{"formula": "Cl on O's site in amorphous InGaZnO4 of low density (5.24 g/cm³)", "case": "at an O site originally bonded to Zn at 2.02 Å, Zn at 2.04 Å, In at 2.22 Å, In at 2.23 Å", "xc": "HSE06 (relaxed in HSE06)", "remark": "a learned potential made the glass; not checked against measurements; one site in one model", "O vacancy filling energy relative to ½Cl2 (q = 0 empty, q = +1 filled, EF at the CBM, negative if exothermic) [eV]": -2.61, "O vacancy filling energy relative to ½Cl2 (q = +2 empty, q = +1 filled, EF at the CBM, negative if exothermic) [eV]": -2.87}